Q: What does the Bethe-Salpeter equation (on r²SCAN's bands) give for cubic Mg1 S1 (space group F-43m) (gap: HSE06)?
A: The lowest singlet exciton binding energy from the Bethe–Salpeter equation is 0.284 eV, the energy of the first bright exciton relative to the lowest singlet exciton is 0.000 meV, the E(first non-dark singlet) − E(S<sub>1</sub>) is 0.000 meV, the total oscillator strength f<sub>tot</sub> of the first bright exciton is 4.59 per nm³, the oscillator strength f of the lowest-energy bright exciton, maximized over light polarization is 4.6 per nm³ and the ΔE<sub>ST</sub> is 35.9 meV.

Task: estimate the the Bethe-Salpeter equation (on r²SCAN's bands) result for RbOCN (space group Ima2) (gap: HSE06).
Answer: lowest singlet exciton binding energy from the Bethe–Salpeter equation 2.119 eV, energy of the first bright exciton relative to the lowest singlet exciton 479 meV, E(first non-dark singlet) − E(S<sub>1</sub>) 460 meV, total oscillator strength f<sub>tot</sub> of the first bright exciton 0.24 per nm³, oscillator strength f of the lowest-energy bright exciton, maximized over light polarization 0.7 per nm³ and ΔE<sub>ST</sub> 1136.1 meV